With r²SCAN+rVV10, for the best-conducting or the mean polarisation, we obtain for intermetallic Li6HgBi (P4/mmm) (remark: above a zero of ε1 at 1.84 eV that is too damped to count) a lowest plasmon energy (best-conducting or mean polarization) of 10.71 eV.
Calculations on molybdenum rhodium aluminum germanide (MoRh2Al2Ge3) (P-1) (wavelength: 633, thickness: 10) with r²SCAN, for the best-conducting or the mean polarisation yield a lowest plasmon energy (best-conducting or mean polarization) of 20.14 eV.
Calculations on Pt2ZnAl3 (Pn-3m) with r²SCAN+rVV10, for the best-conducting or the mean polarisation (remark: above a zero of ε1 at 3.52 eV that is too damped to count) yield a lowest plasmon energy (best-conducting or mean polarization) of 17.33 eV.
With r²SCAN, for the best-conducting or the mean polarisation, we obtain for Heusler ScPt2In (remark: above a zero of ε1 at 2.43 eV that is too damped to count) a lowest plasmon energy (best-conducting or mean polarization) of 12.52 eV.
With r²SCAN, for the best-conducting or the mean polarisation, we obtain for calcium lanthanum zinc selenide (Ca3La2Zn5Se4) (R-3m) (wavelength: 633, thickness: 10) a lowest plasmon energy (best-conducting or mean polarization) of 11.16 eV.
With r²SCAN+rVV10, for the best-conducting or the mean polarisation, we obtain for BaHgSbP (P4/nmm) a lowest plasmon energy (best-conducting or mean polarization) of 12.12 eV.
With PBEsol, for the best-conducting or the mean polarisation, we obtain for calcium indium nitride (Ca2InN) (Cmcm) (wavelength: 633, thickness: 10) a lowest plasmon energy (best-conducting or mean polarization) of 10.82 eV.
Calculations on intermetallic CaCu3Ga2 (Cmmm) (wavelength: 555, thickness: 10) with PBEsol, for the best-conducting or the mean polarisation (remark: above a zero of ε1 at 1.98 eV that is too damped to count) yield a lowest plasmon energy (best-conducting or mean polarization) of 13.19 eV.
Calculations on LiAcSb2Te (P4/nmm) with r²SCAN+rVV10, for the best-conducting or the mean polarisation yield a lowest plasmon energy (best-conducting or mean polarization) of 14.57 eV.
Calculations on osmium boride (OsB2) (P6_3/mmc) (wavelength: 208, thickness: 10) with r²SCAN, for the best-conducting or the mean polarisation (remark: above a zero of ε1 at 1.12 eV that is too damped to count) yield a lowest plasmon energy (best-conducting or mean polarization) of 7.62 eV.
Calculations on copper sulfide (CuS) (F-43m) (wavelength: 1240, thickness: 200) with r²SCAN, for the best-conducting or the mean polarisation yield a lowest plasmon energy (best-conducting or mean polarization) of 2.50 eV.
Calculations on intermetallic Mg2CdIn (I4/mmm) with r²SCAN, for the best-conducting or the mean polarisation yield a lowest plasmon energy (best-conducting or mean polarization) of 10.73 eV.
Calculations on L10 PtZn (P4/mmm) with r²SCAN+rVV10, for the best-conducting or the mean polarisation yield a lowest plasmon energy (best-conducting or mean polarization) of 16.44 eV.
With PBEsol, for the best-conducting or the mean polarisation, we obtain for Th2O2Te3 (P4mm) (wavelength: 633, thickness: 10) a lowest plasmon energy (best-conducting or mean polarization) of 14.58 eV.
With r²SCAN, for the best-conducting or the mean polarisation, we obtain for Li15Cu8Si8 (R3m) (remark: above a zero of ε1 at 2.24 eV that is too damped to count) a lowest plasmon energy (best-conducting or mean polarization) of 15.74 eV.
Calculations on PdSb2 (Pa-3) with r²SCAN, for the best-conducting or the mean polarisation yield a lowest plasmon energy (best-conducting or mean polarization) of 16.43 eV.